DFT results

- dried amorphous SiO2, with strained, exposed Si and 1.4 free OH per nm², surface Si atom (bonded to 3 O, and to Cl of the adsorbate; 1.5 Å below the adsorbate-free surface's top heavy atom) beside reacted BCl3 (split into BCl2 (on O) and Cl (on Si)), coverage 0.69 per nm²: PBEsol ΔSCF on r²SCAN+rVV10 geometries (remark: its lab check passed, but had no case like this; one small patch, and a learned potential made the glass; the surface is metastable, as it has a lower form; other products may be lower) Si 2p3/2 XPS binding energy referred to the vacuum level of the surface before adsorption and calibrated to a single measured peak 108.92 eV, Si 2p3/2 binding energy shift relative to the substrate peak 0.34 eV
- (2×1)-reconstructed Si(100) surface with each dimer atom capped by one H, surface Si atom (bonded to H and 3 Si; 1.3 Å below the adsorbate-free surface's top heavy atom) beside reacted NF3 (split into FN (on Si) and 2 × F (on Si)), coverage = 0.85/nm2: PBEsol ΔSCF on r²SCAN+rVV10 geometries (remark: other products may be lower) Si 2p3/2 XPS binding energy referred to the vacuum level of the surface before adsorption and calibrated to a single measured peak 103.77 eV, Si 2p3/2 binding energy shift relative to the substrate peak -0.22 eV